Computed values

1. Sr2AuZn3 [Fmmm], Cd atom occupying a Zn lattice site (site 2 of 2), 1 in every 18 substituted: HSEsol density of states within about 0.4 eV of the Fermi level 0.526 states/eV per atom
2. SiBi3O7 [P63], neutral O vacancy (3-fold site), 44-atom cell: HSE06 hybrid DFT density of states within about 0.4 eV of the Fermi level 0.261 states/eV per atom
3. MgY2Sc, film with its surfaces parallel to the (110) planes, slab thickness of about 7 Å: DFT (PBEsol) lattice constant a 4.966 Å, lattice constant b 8.799 Å, mean distance to the nearest neighbour 3.189 Å, height between the outermost atoms 4.829 Å
4. ZrSnS4 [C2/m]: r2SCAN+D3(BJ) (remark: doubtful: differences from other cells or methods may come from unequal k-meshes, smearings or other settings) hole mass (harmonic mean over directions) 0.773 m_e
5. PtZnCo7 [Imm2]: PBEsol+DMFT largest lasting moment of a d shell in the paramagnet 0.892 μB, largest instantaneous moment of a d shell 1.634 μB, mass enhancement of the quasiparticles 2.352
6. BaOsTeO6 [P312]: r2SCAN meta-GGA largest spin moment on one atom 1.557 μB
7. MnSe [P63/mmc]: DFT (PBEsol) (remark: not the ground state) net moment 1.92 μB per atom
8. Ni9Al2Ge [P4/mmm], neutral Ni vacancy (site 1 of 4), 48-atom cell, chemical potentials of the pure elements: DFT (PBEsol) defect formation energy 1.26 eV
9. Ta5Cr [Cmmm], neutral Ta vacancy (site 3 of 3), simulation box of 24 atoms: DFT (PBEsol) density of states within about 0.4 eV of the Fermi level 1.181 states/eV per atom
10. ZrFe2Zn20 [Fd-3m]: r2SCAN meta-GGA volume 14.1 Å³ per atom
11. CuZn3Ga [Cmcm], (010)-oriented surface, 11.5 Å thick layer: r2SCAN+rVV10 surface energy 1.25 J/m²
12. Ti4InC2P [P-6m2], (11-20)-oriented surface, 4.7 Å thick layer: r2SCAN+SOC calculated band gap 0.00 eV
13. Ca2SnO4 [Pbam], Y atom occupying a Sn lattice site, 1 in every 4 substituted: HSE06 hybrid DFT calculated widest gap near the Fermi level 3.592 eV, calculated gap between filled and empty levels 0.868 eV, net spin moment of the cell 1 μB, largest spin moment on one atom 0.362 μB [experiment: undoped Ca2SnO4 (Pbam): band gap = 5.05 eV]
14. YScIn2N4 [P4mm], Si atom occupying an In lattice site (site 1 of 2), 1 in every 8 substituted: r2SCAN meta-GGA lattice constant a 3.313 Å, lattice constant c 9.267 Å, mean distance from the doped site to its 6 nearest neighbours 2.135 Å, change in volume per atom -1.304 %
15. PbGe2Br6 [R-3m], neutral Ge interstitial, 36-atom cell, chemical potentials of the pure elements: PET-OMAD-S (machine-learned potential) (remark: doubtful: it includes the strain energy of another functional's geometry) defect formation energy 2.12 eV
16. Ir2In3 [P-3m1], (0001)-oriented surface, 16.5 Å thick layer: DFT (PBEsol) density of states within about 0.2 eV of the Fermi level 0.536 states/eV per atom